First-principles data

formula & space group & system & functional & remark & result \\
\hline
tetragonal Zn$_{3}$Cu$_{2}$Nb & P4/mmm, #123 & (1 1 0)-oriented surface, 6.0 Å film & hybrid DFT (HSE06) & doubtful & density of states N(E) averaged over approximately E$_{F}$ ± 0.2 eV 0.567 states/eV per atom \\
monoclinic Pt$_{4}$MoHfSi$_{6}$ & Pm, #6 & neutral O at an interstitial site (O$_{i}$), 24-atom cell & hybrid DFT (HSE06) & - & density of states N(E) averaged over approximately E$_{F}$ ± 0.4 eV 0.166 states/eV per atom \\
monoclinic Tl$_{3}$Fr$_{2}$I$_{5}$ & C2/m, #12 & (0 1 0)-oriented surface, 10.1 Å film & r2SCAN+D3(BJ)-ATM & - & E$_{vac}$ − E$_{VBM}$ 4.9 eV \\
orthorhombic strontium selenate & Cmcm, #63 & (0 0 1)-oriented surface, 11.3 Å film & hybrid DFT (HSE06) & - & γ$_{surf}$ 0.3 J/m² \\
tetragonal ordered In$_{0.25}$Ga$_{0.75}$ & I4/mmm, #139 & (1 0 0)-oriented surface, 10.2 Å film & HISS & - & E$_{vac}$ − E$_{F}$ 4.2 eV \\
trigonal Al$_{3}$MnSc$_{3}$Si$_{2}$ & P31m, #157 & substitutional Sn impurity at the Si site (SnSi), 1 in 6 & hybrid DFT (HSE06) & not the ground state; doubtful & energy of substitution 0.8 eV \\
monoclinic Cu$_{2}$SiS$_{3}$ & Cc, #9 & substitutional Ga impurity at the Si site (GaSi), 1 in 6 & hybrid DFT (HSE06) & - & energy of substitution 0.4 eV \\
ZnCN2 & C2 & Se substituting for N, 1 in 16 & r2SCAN+rVV10 & - & total spin magnetic moment of the cell 1 μ_B; largest atomic spin magnetic moment 0.166 μ_B \\
BaZnCl4 & Pbcn & neutral Cl interstitial, 24-atom cell & DFT (r2SCAN) & - & total spin magnetic moment of the cell 1 μ_B; largest atomic spin magnetic moment 0.559 μ_B \\
hexagonal CuMgP & P6$_{3}$/mmc, #194 & substitutional Ga impurity at the Mg site (GaMg), 5.56% Ga & DFT (r2SCAN) & - & density of states N(E) averaged over approximately E$_{F}$ ± 0.4 eV 0.088 states/eV per atom \\
LaAu5Ga2Sn & P4/mmm & neutral Au vacancy (8-fold site), 36-atom cell, from the pure elements & DFT-PBEsol & doubtful: a reported test of magnetic order or of stability may not show what is said of it & formation energy E$_{f}$ 0.7 eV \\
cubic SnIrRuMg & F$\bar{4}$3m, #216 & substitutional Sb impurity at the Sn site (SbSn), 25% Sb & DFT (LDA) & - & density of states N(E) averaged over approximately E$_{F}$ ± 0.4 eV 0.309 states/eV per atom \\